| Compound | Space group | System | Functional | Remark | Result |
|---|---|---|---|---|---|
| ZrTiPd2 | P4/mmm | (110) surface, 6.5 Å film | GGA-PBEsol | - | DOS within ~0.2 eV of EF 1.022 states/eV per atom |
| Zr₂Mo₂C₃ | R3m, #160 | - | GGA-PBEsol | - | DOS within ~0.4 eV of EF 0.542 states/eV per atom |
| Ti₂TaNbC₃ | R3m, #160 | neutral Ti-on-Ta antisite (Ti_{Ta}), 28-atom simulation cell | HSE | - | DOS within ~0.4 eV of EF 0.435 states/eV per atom |
| Zr₅Te₄ | I4/m, #87 | (101) slab, 10.8 Å thick | HSE | doubtful: it includes the strain energy of another functional's geometry | surface energy σ 1.24 J m-2 |
| GaAl₄BP₆ | Cm, #8 | - | HSE | - | cell volume per atom 18.8 A^3/atom |
| ordered MoS₁.₅Te₀.₅ | P2/m, #10 | - | r²SCAN+D3(BJ)+SOC | doubtful: it includes the strain energy of another functional's geometry | formation energy from the elements -0.84 eV per atom |
| Zr3Ni4Si4 | Immm | - | GGA-PBEsol | - | DOS within ~0.4 eV of EF 0.415 states/eV per atom |
| Ca3SeC3 | P-6m2 | - | GGA-PBEsol | - | cell volume per atom 18.5 A^3/atom |
| Hf₂CSe | R3m, #160 | - | HSE | - | DOS within ~0.2 eV of EF 0.105 states/eV per atom |
| TaWGe | P31m, #157 | Ti substitutional on Ta (Ti_{Ta}), 1/9 substitution | r²SCAN | - | DOS within ~0.4 eV of EF 0.429 states/eV per atom |
| CaPtCuGa₂ | P4/nmm, #129 | (100) slab, 4.3 Å thick | SG4 | doubtful: the cells may differ in a second way, such as a distortion that only some of them made, so their differences needn't come from the stated change | DOS within ~0.2 eV of EF 0.568 states/eV per atom |
| LaRh₆Ge₃As | P6̄m2, #187 | Bi substitutional on Ge (Bi_{Ge}), 1/9 substitution | r²SCAN+SOC | doubtful: it includes the strain energy of another functional's geometry | ΔE_sub 1.93 eV |